First-principles data

HSE predicts that MgGa$_2$SnN$_4$ in Pc has a ΔH$_f$ of -0.45 eV/atom.
r²SCAN gives Zn2Ga3AlO8 in R-3m a ΔH$_f$ of -2.22 eV/atom.
r²SCAN gives Ag$_9$Au$_{17}$Bi in Imm2 a B$_0$ of 128 GPa.
GGA-PBEsol predicts that GdB$_3$O$_6$ (gadolinium metaborate) in R3 has a f-electron excitation energy to the unoccupied bands in the Hubbard-I approximation of 10.60 eV.
r2SCAN+rVV10 predicts that RbAl7O2N6 in Pnma has a B$_0$ of 137 GPa.
r²SCAN predicts that the CaGdSc$_4$O$_8$(001) surface in Pmn2$_1$ has a γ$_{surf}$ of 1.17 J m⁻².
HSE gives BeB$_6$C in C2/m a calculated lowest direct bandgap of 1.41 eV.
r2SCAN+rVV10 gives BaCaSi in P4/nmm a mass per unit volume of 3.42 g/cm³, a ΔE vs. competing phases of -36 meV atom⁻¹ and a cohesive energy per atom of 3.64 eV/atom.
r²SCAN predicts that the CsNa$_2$VS$_4$(110) surface in I$\bar{4}$2m (remark: perhaps lowered by a distortion) has a γ$_{surf}$ of 0.28 J m⁻².
HSE predicts that CsAgHfS3 in P21/m has a calculated energy gap of 1.90 eV.
r²SCAN gives the (100) surface of Li8Al in I4/mmm an E$_{vac}$ − E$_F$ of 2.91 eV.
r²SCAN predicts that the (01$\bar{1}$5) surface plane of SiC (silicon carbide) in R3m (remark: may be polar) has a γ$_{surf}$ of 3.72 J m⁻². Measurements on SiC (phase not stated) find a mean surface energy of 2.8 J/m² (ceramic).
DFT-LDA predicts that Ni$_8$P in Cmmm has a mass per unit volume of 8.87 g/cm³ and a density of states at the Fermi energy of 1.55 per eV per atom.
r2SCAN+rVV10 predicts that LiHgZn$_2$BS$_5$ in P1 has a total magnetic moment per atom of 0.00 μB per atom.
r2SCAN+U+rVV10 gives the Ti$_2$O$_3$F$_2$(001) surface in Cmmm a γ$_{surf}$ of 0.70 J m⁻².
r²SCAN predicts that Rh$_3$RuO$_6$ in R3 has a total magnetic moment per atom of 0.00 μB per atom.